formula; space group; theory; E_surf [J m-2]
Bi₄Se₃S₃(013); Pmc2₁; r2SCAN+rVV10; 0.4